Calculated properties

* initially bare tetragonal SrTiO3(001), SrO-ended, after adsorbing 0.8 HF per nm², 1.21 nm² cell: r2SCAN+rVV10 (remark: from a provisional projection) mean F-Sr ICOHP (added F bonded to 2 Sr) -0.92 eV, mean F-Sr bond order ICOBI (added F bonded to 2 Sr) 0.11